Calculated properties

At the r2SCAN meta-GGA level, monoclinic Ag$_6$Al$_3$Mg [P2$_1$/m] shows a formation energy of -0.08 eV/atom.